Simulation summary

Be₂Si₂As₃P in Pm | GGA-PBEsol | polycrystalline shear wave velocity 3.933 km/s | Debye temperature from elastic constants 491.2 K
MoCo₂Ni (100) surface in I4̄m2, 7.1 Å slab | EAM (force field) | specific surface energy 1.95 J/m2
Ca₄Ir₂PdPtN₄ in Fmmm | PET-OMat-S (machine-learned potential) | polycrystalline shear wave velocity 2.572 km/s | Debye temperature from elastic constants 332.3 K
BeZn2Te3, (100) film, about 8 Å thick ({110} on the underlying cubic axes), with O for the outermost Te | PBEsol+D3 | valence band maximum below the vacuum level 6.20 eV
MnPt7Ge2 in I4/mmm | GGA-PBEsol | minimum optical phonon frequency ω_min at the Γ point (imaginary modes negative) 61.28 cm-1
BaAu₂O₂ in Fddd, La replacing Ba, 1 out of 6 | r2SCAN+SOC | theoretical largest spacing between adjacent energy levels near the Fermi level 1.348 eV | theoretical HOMO-LUMO energy gap ΔE_HL 0.000 eV
La2TaNbO8 in C2 | B3PW91 | theoretical largest spacing between adjacent energy levels near the Fermi level 5.714 eV | theoretical HOMO-LUMO energy gap ΔE_HL 5.714 eV
β-In₂S₃, Ge replacing In (site 1 of 3), 1 out of 16 | r²SCAN | substitution energy 1.96 eV
BaMnP in P4/nmm, Se substituting for P, 1 in 8 | DFT-LDA | density of states N(E) averaged over approximately E_F ± 0.4 eV 0.895 states/eV per atom | spin polarization ratio near the Fermi energy -23.30 % | cell spin magnetic moment 10.9 Bohr magnetons | largest atomic spin magnetic moment 1.430 Bohr magnetons
Y₂FeAl₂Ga₄ in I4/mmm | GGA-PBEsol | mass density 5.953 g cm⁻³ | nearest-neighbor distance averaged over all atoms 2.525 angstrom | length of lattice vector a 6.091 angstrom | c lattice constant 8.519 angstrom | average bond length from Ga to its 5 closest atoms 2.642 angstrom | average bond length from Al to its 5 closest atoms 2.630 angstrom
Y₂ZnSiN₄ in Pm | PET-OMat-S+D3(BJ) (machine-learned potential) | V/N 14.9 Å³/atom
AlSiCN (112̄0) surface in P3m1, 6.2 Å slab | GGA-PBEsol | valence band maximum below the vacuum level 5.24 eV